Computed values

a-HfO2 (6.7 OH/nm²), trimethylindium adsorbed on a full inhibitor layer of (dimethylamino)trimethylsilane (bound by SiMe3(NMe2) + H* → SiC3H9* + C2H7N; 2.5 per nm²), supercell area of 1.19 nm² | transition-state theory on HSE06-D3(BJ)//r2SCAN+rVV10 (remark: not checked against measurements; one patch of a glass that a learned potential made; with estimated vibrations) | log10 k_des (k_des in s⁻¹) for desorption of the intact molecule at 150 °C: 11.4
amorphous WO3 with 4.1 OH per nm² (a model of tungsten's native oxide), carrying the product of O-H* + Ru(dmbd)(CO)3 → O-Ru(CO)3(dmbd·H)*, reaction Ru(CO)3(dmbd·H)* + H2 → RuH(CO)3(dmbd·H)* + H* (with that H on an atom that held the fragment), supercell area of 1.46 nm² | ωB97M-V//r2SCAN+rVV10 (remark: not checked against measurements; a product has no bond to the surface, and might desorb; one patch of a glass that a learned potential made; other bonds change too) | reaction energy from the separated reactants to the adsorbed products: -0.03 eV
NH2-covered SiO2(101) in the α-cristobalite phase with an areal density of 4.9 NH2/nm², reaction Ru(tmm)(CO)3 → Ru(tmm)(CO)2* + CO (Ru(tmm)(CO)3 = tricarbonyl(trimethylenemethane)ruthenium), supercell area of 1.63 nm² | ωB97M-V//r2SCAN+rVV10 (remark: r2SCAN+rVV10 missed its lab check on barriers; a lower path may exist; the slab has a lower form; the surface is metastable, as it has a lower form) | activation energy E_a referenced to the adsorbed state: 1.53 eV | apparent activation energy relative to the separated reactants: 0.93 eV
bare Mo(110) surface, reaction [C4H9S]* + Si(OH)(OtBu)3 → OH* + [C4H9S]Si(OtBu)3 (Si(OH)(OtBu)3 = tris(tert-butoxy)(hydroxy)silane) at a full inhibitor layer of butanethiol (bound by BuSH → C4H9S* + ½ H2; 5.9 per nm²), 1.54 nm² supercell, gas pressure 10 Pa | transition-state theory on optB88-vdW//r2SCAN+rVV10 (remark: not checked against measurements; a surface atom is drawn up, over an unknown barrier; an inhibitor lifts off the surface, over an unknown barrier; from a constrained structure, not a true saddle; with estimated vibrations) | Arrhenius activation energy of the reaction from the adsorbed state at 250 °C: 8.66 eV | log10 k_fwd (k_fwd in s⁻¹, adsorbed reactant) at 250 °C: -71.2 | log10 of the probability of reaction per gas-surface collision at 250 °C: -83.4
bare NiAl(110), reaction BuSH → SBu* + H* (by S-H scission; BuSH = butanethiol), 0.92 nm² cell | RPBE//r2SCAN+rVV10 (remark: r2SCAN+rVV10 missed its lab check on barriers; an unconfirmed saddle) | activation energy E_a referenced to the adsorbed state: 0.29 eV | apparent activation energy relative to the separated reactants: 0.42 eV
bare Ru(0001), tetrakis(dimethylamido)hafnium adsorbed on a full inhibitor layer of octylphosphonic acid (bound by OctPO3H2 → PC8H18O3* + ½ H2; 5.7 per nm²), 1.57 nm² cell | optB88-vdW//r2SCAN+rVV10 (remark: not checked against measurements) | molecular ΔE_ads (negative for binding): -0.80 eV
a-Si3N4 with 4.3 NH2/nm² and 4.3 NH/nm², reaction N-H* + Ru(tmm)(CO)3 → N-Ru(CO)3(tmm·H)* (Ru(tmm)(CO)3 = tricarbonyl(trimethylenemethane)ruthenium) at a full inhibitor layer of pinacolborane (bound by HBpin + H* → BC6H12O2* + H2; 1.7 per nm²), less one molecule per cell,, 1.16 nm² supercell, gas pressure 10 Pa | transition-state theory on HSE06-D3(BJ)//r2SCAN+rVV10 (remark: not checked against measurements; its edge-sharing tetrahedra may be unusually reactive; one patch of a glass that a learned potential made; the slab has a lower form; with estimated vibrations) | Arrhenius activation energy of the reaction from the adsorbed state at 250 °C: 1.22 eV | log10 k_fwd (k_fwd in s⁻¹, adsorbed reactant) at 250 °C: 1.4 | lg(k_rev/s⁻¹), T = 250 °C: 7.7 | log10 of forward reaction events per site per second at 250 °C, disregarding the reverse reaction: -4.6
TiN(100) (clean surface), reaction Ru(tmm)(CO)3 → Ru(tmm)(CO)2* + CO* (Ru(tmm)(CO)3 = tricarbonyl(trimethylenemethane)ruthenium) at a full inhibitor layer of benzoic acid (bound by PhCOOH → C7H5O2* + ½ H2; 5.6 per nm²), less one molecule per cell,, supercell area of 1.78 nm² | r2SCAN+rVV10 (remark: not checked against measurements; from a constrained structure, not a true saddle; other bonds change too) | apparent activation energy relative to the separated reactants: 3.64 eV | activation energy E_a referenced to the adsorbed state: 4.07 eV | shift of the transition-state energy by the inhibitor, inhibited less uninhibited surface, each at its best site: 4.41 eV
a-Al2O3 (7.2 OH/nm²), reaction O-H* + MoCl5 → O-MoCl4* + HCl at a full inhibitor layer of octylphosphonic acid (bound by OctPO3H2 → OctPO3H2*; 4.5 per nm²), less one molecule per cell,, supercell area of 1.11 nm² | rev-vdW-DF2//r2SCAN+rVV10 (remark: not checked against measurements; from a constrained structure, not a true saddle; one patch of a glass that a learned potential made; the reference layer relaxed to a lower form; the slab has a lower form; the true top may be higher) | apparent activation energy relative to the separated reactants: 0.52 eV | activation energy E_a referenced to the adsorbed state: 1.43 eV | shift of the transition-state energy by the inhibitor, inhibited less uninhibited surface, each at its best site: 1.53 eV
bare Co(0001) surface, reaction Ru(cymene)(chd) → Ru(cymene)* + chd* (Ru(cymene)(chd) = (1,3-cyclohexadiene)(p-cymene)ruthenium), supercell area of 1.47 nm² | optB88-vdW//r2SCAN+rVV10 (remark: r2SCAN+rVV10 missed its lab check on barriers) | apparent activation energy relative to the separated reactants: -0.31 eV
bare W(110) surface, reaction [C6H5N]H* + HfCp(OMe)3 → [C6H5N]Hf(C5H5)(OMe)2* + MeOH (HfCp(OMe)3 = (cyclopentadienyl)trimethoxohafnium) at a full inhibitor layer of aniline (bound by aniline → C6H6N* + ½ H2; 2.7 per nm²), supercell area of 1.48 nm² | optB88-vdW//r2SCAN+rVV10 (remark: not checked against measurements) | apparent activation energy relative to the separated reactants: 0.08 eV | activation energy E_a referenced to the adsorbed state: 1.11 eV | reaction energy from the separated reactants to the adsorbed products: -0.14 eV | ΔE_rxn (separated reactants → separated products): 0.28 eV
bare WC(0001), ending in W, reaction RuCp2 → C10H9Ru* + H* (by C-H scission; RuCp2 = bis(cyclopentadienyl)ruthenium), 0.88 nm² cell, gas at 10 Pa | transition-state theory on r2SCAN+rVV10 (remark: this method missed its lab check on sticking probabilities; a lower, reacted state exists; the saddle may be that of another motion) | lg(k_rev/s⁻¹), T = 250 °C: -2.8 | log10 of the probability of reaction per gas-surface collision at 250 °C: 0.0
bare Cu(111) surface, dicarbonyl(cyclopentadienyl)cobalt adsorbed on a full inhibitor layer of butanethiol (bound by BuSH → C4H9S* + ½ H2; 6.1 per nm²), less one molecule per cell,, 1.48 nm² supercell, gas pressure 10 Pa | transition-state theory on optB88-vdW//r2SCAN+rVV10 (remark: not checked against measurements; with estimated vibrations) | log10 of the equilibrium fractional coverage by the intact molecule at 250 °C, ignoring reactions: -7.8
hydroxylated wurtzite ZnO(0001) (5.6 bridging OH/nm²), reaction Hf(NMe2)4 → Hf(NMe2)3* + NMe2* (Hf(NMe2)4 = tetrakis(dimethylamido)hafnium) at a full inhibitor layer of (dimethylamino)trimethylsilane (bound by SiMe3(NMe2) + H* → SiC3H9* + C2H7N; 2.8 per nm²), supercell area of 1.44 nm² | r2SCAN+rVV10 (remark: not checked against measurements; in the adsorbed product the ligand only bridges to the surface; the polar slab has an unscreened field) | reaction energy from the separated reactants to the adsorbed products: 0.66 eV
bare (001) face of TiSi2 in the C54 structure (Strukturbericht notation), reaction C4H10O3P* + H2O → BuPO3H2 + OH* at a full inhibitor layer of butylphosphonic acid (bound by BuPO3H2 → PC4H10O3* + H*; 3.8 per nm²), 1.57 nm² supercell, gas pressure 10 Pa | transition-state theory on optB88-vdW//r2SCAN+rVV10 (remark: r2SCAN+rVV10 missed its lab check on layers' densities and losses; the slab has a lower form) | E_a for desorption of the gaseous product (Arrhenius, 250 °C): 2.92 eV | common logarithm of k_des in s⁻¹ for the volatile product at 250 °C: -7.3
Si0.5Ge0.5(100)-(2×1), with one Cl on each dimer atom, reaction SiCl4 → SiCl3* + Cl* (opening one of the surface's Si-Ge bonds), 1.22 nm² cell | r2SCAN+rVV10 (remark: one random arrangement of the alloy) | Si–Ge separation at the saddle point for the bond that forms: 2.94 Å | Cl–Si separation at the saddle point for the bond that forms: 2.42 Å | Si–Cl separation at the saddle point for the bond that breaks: 2.19 Å | Ge–Si separation at the saddle point for the bond that breaks: 3.59 Å | lower limit of the transition-state imaginary frequency: 112 cm-1 | zero-point correction to the activation energy measured from the separated reactants: -0.01 eV